Computed values

| Formula | Case | Method | Remark | Adsorption energy E_ads (negative = exothermic) [eV] |
|---|---|---|---|---|
| NH3 adsorbed on Pt(111), with a quarter layer of O in fcc hollows (2×2) | coverage 0.94 per nm², intact | r2SCAN+rVV10 | not checked against measurements | -1.40 |